MgF2(110) facet, reaction Mg* + 2 F* + 2 CH3COOH(g) → Mg vacancy + Mg(CH3COO)2(g) + 2 HF(g) at a top Mg atom (originally bonded to 5 F), surface unit cell of 1.58 nm² / rev-vdW-DF2//r2SCAN+rVV10 (remark: r2SCAN+rVV10 missed its lab check on which materials etch) / net reaction energy per atom removed 4.66 eV
periodic bulk crystal of Cu2O (Pn-3m), etch reaction 1/2 Cu2O(s) + CF3COOH(g) → Cu(CF3COO)(g) + 0.5 H2O(g) / r2SCAN+rVV10 / net reaction energy per atom removed 2.56 eV
periodic bulk crystal of SrF2 (Fm-3m), etch reaction SrF2(s) + HI(g) → SrFI(g) + HF(g) / ωB97M-V//r2SCAN+rVV10 (remark: only r2SCAN+rVV10 has a lab check's verdict) / net reaction energy per atom removed 4.12 eV
β-ZrF4 (-111) surface, reaction Zr* + 4 F* + 2 HI(g) → Zr vacancy + ZrF2I2(g) + 2 HF(g) at a top Zr atom (originally bonded to 6 F), surface unit cell of 1.80 nm² / ωB97M-V//r2SCAN+rVV10 (remark: r2SCAN+rVV10 missed its lab check on which materials etch) / net reaction energy per atom removed 3.45 eV
bulk iron (Im-3m), etch reaction Fe(s) + 2 CH3COOH(g) → Fe(CH3COO)2(g) + H2(g) / r2SCAN+rVV10 (remark: its electronic state is in doubt) / net reaction energy per atom removed 0.90 eV
periodic bulk crystal of MgCl2 (R-3m), etch reaction MgCl2(s) + SMe2(g) → MgCl2(SMe2)(g) / HSE06-D3(BJ)//r2SCAN+rVV10 (remark: only r2SCAN+rVV10 has a lab check's verdict) / net reaction energy per atom removed 1.75 eV
fluorinated m-HfO2(-111) with 18.3 F/nm², reaction Hf* + 4 F* + 4 Zn(C2H5)2(g) → Hf vacancy + Hf(C2H5)4(g) + 4 ZnF(C2H5)(g) at a top Hf atom (originally bonded to 6 F; already out on the surface, 6.3 Å from its lattice site), for a reconstructed variant of the surface, lateral cell area 1.31 nm² / r2SCAN+rVV10 (remark: this method missed its lab check on which materials etch; the surface has many rebuilt forms, and lower ones may exist; the surface is metastable, as it has a lower form) / net reaction energy per atom removed 7.47 eV
bulk CoO (Fm-3m), etch reaction CoO(s) + 2 CH3COOH(g) → Co(CH3COO)2(g) + H2O(g) / r2SCAN+rVV10 (remark: another spin state is close in energy) / net reaction energy per atom removed 1.01 eV
clean Sc2O3(111), bixbyite (D5_3) structure, reaction Sc* + 3 H(Me2amd)(g) → Sc vacancy holding 3 H + Sc(Me2amd)3(g) (Me2amd = N,N'-dimethylacetamidinate) at a top Sc atom (originally bonded to 5 O), surface unit cell of 1.67 nm² / ωB97M-V//r2SCAN+rVV10 (remark: r2SCAN+rVV10 missed its lab check on which materials etch) / net reaction energy per atom removed 0.88 eV
periodic bulk crystal of ZnF2 (P42/mnm), etch reaction ZnF2(s) + iPrOH(g) → ZnF(OiPr)(g) + HF(g) / RPBE//r2SCAN+rVV10 (remark: only r2SCAN+rVV10 has a lab check's verdict) / net reaction energy per atom removed 1.63 eV
(10-14) surface of CoCl2 with one extra CoCl2 unit, reaction Co* + 2 Cl* + 2 PEt3(g) → CoCl2(PEt3)2(g) at the added Co atom (originally bonded to 4 Cl), surface unit cell of 1.49 nm² / rev-vdW-DF2//r2SCAN+rVV10 (remark: not checked against measurements; another spin state is close in energy) / net reaction energy per atom removed -1.77 eV
CuI(110), reaction Cu* + I* + PMe3(g) → Cu vacancy + CuI(PMe3)(g) at a top Cu atom (originally bonded to 3 I), 1.52 nm² cell / rev-vdW-DF2//r2SCAN+rVV10 (remark: not checked against measurements; includes a rearrangement of the surface; the vacancy's form may be peculiar to r2SCAN+rVV10) / net reaction energy per atom removed 0.97 eV
periodic bulk crystal of GaF3 (R-3c), etch reaction GaF3(s) + 2 CH3SH(g) → GaF(SCH3)2(g) + 2 HF(g) / ωB97M-V//r2SCAN+rVV10 (remark: only r2SCAN+rVV10 has a lab check's verdict) / net reaction energy per atom removed 2.37 eV
fluorinated Y2O3(111) surface of the bixbyite phase at a F coverage of 3.1 nm⁻², reaction Y* + 3 F* + 2 PMe3(g) → Y vacancy + YF3(PMe3)2(g) at a top Y atom (originally bonded to 3 O and 3 F), surface unit cell of 1.94 nm² / rev-vdW-DF2//r2SCAN+rVV10 (remark: not checked against measurements) / net reaction energy per atom removed 5.93 eV
fluorinated (110) face of rutile-phase SnO2 carrying 9.3 fluorine atoms per square nanometer, reaction Sn* + 4 F* + 2 pyridine(g) → Sn vacancy + SnF4(py)2(g) (py = pyridine) at a top Sn atom (originally bonded to 5 O and 1 F), surface unit cell of 1.29 nm² / RPBE//r2SCAN+rVV10 (remark: not checked against measurements; sensitive to the slab's thickness) / net reaction energy per atom removed 1.09 eV
periodic bulk crystal of Ga2O3 (C2/m), etch reaction 1/2 Ga2O3(s) + 3 Hdmae(g) → Ga(dmae)3(g) + 1.5 H2O(g) (dmae = 2-dimethylaminoethoxide) / RPBE//r2SCAN+rVV10 (remark: only r2SCAN+rVV10 has a lab check's verdict) / net reaction energy per atom removed 0.57 eV
(100) surface of HfF4 with one extra HfF4 unit, reaction Hf* + 4 F* + 2 SiI4(g) → HfF2I2(g) + 2 SiFI3(g) at the added Hf atom (originally bonded to 6 F), surface unit cell of 1.52 nm² / r2SCAN+rVV10 (remark: this method missed its lab check on which materials etch) / net reaction energy per atom removed 1.61 eV
NiF2(110), reaction Ni* + 2 F* + CH3OH(g) → Ni vacancy + NiF(OCH3)(g) + HF(g) at a top Ni atom (originally bonded to 5 F), 1.20 nm² cell / RPBE//r2SCAN+rVV10 (remark: r2SCAN+rVV10 missed its lab check on which materials etch) / net reaction energy per atom removed 2.64 eV
CuCl(110) facet, reaction Cu* + Cl* + H(Me2amd)(g) → Cu vacancy + Cu(Me2amd)(g) + HCl(g) (Me2amd = N,N'-dimethylacetamidinate) at a top Cu atom (originally bonded to 3 Cl), surface unit cell of 1.60 nm² / r2SCAN+rVV10 (remark: this method missed its lab check on which materials etch; the whole slab distorted, so it may not be the real surface) / net reaction energy per atom removed 3.95 eV
bulk LaCl3 (P63/m), etch reaction LaCl3(s) + N2H4(g) → LaCl3(N2H4)(g) / HSE06-D3(BJ)//r2SCAN+rVV10 (remark: only r2SCAN+rVV10 has a lab check's verdict) / net reaction energy per atom removed 2.37 eV
CdF2(111) facet, reaction Cd* + 2 F* + CO(g) → Cd vacancy + CdF2(CO)(g) at a top Cd atom (originally bonded to 7 F), surface unit cell of 1.50 nm² / rev-vdW-DF2//r2SCAN+rVV10 (remark: not checked against measurements) / net reaction energy per atom removed 3.61 eV
bulk PdCl2 (Pnnm), etch reaction PdCl2(s) + 2 H2O(g) → Pd(OH)2(g) + 2 HCl(g) / r2SCAN+rVV10 / net reaction energy per atom removed 4.71 eV
six-coordinated surface site of ScF3(100), reaction Sc* + 3 F* + 3 H(Me2amd)(g) → Sc vacancy + Sc(Me2amd)3(g) + 3 HF(g) (Me2amd = N,N'-dimethylacetamidinate) at a top Sc atom (originally bonded to 6 F), surface unit cell of 1.62 nm² / HSE06-D3(BJ)//r2SCAN+rVV10 (remark: r2SCAN+rVV10 missed its lab check on which materials etch; includes a rearrangement of the surface; the vacancy's form may be peculiar to r2SCAN+rVV10) / net reaction energy per atom removed 5.95 eV
BaF2(111), reaction Ba* + 2 F* + 2 NH3(g) → Ba vacancy + BaF2(NH3)2(g) at a top Ba atom (originally bonded to 7 F), 1.48 nm² cell / HSE06-D3(BJ)//r2SCAN+rVV10 (remark: not checked against measurements) / net reaction energy per atom removed 4.55 eV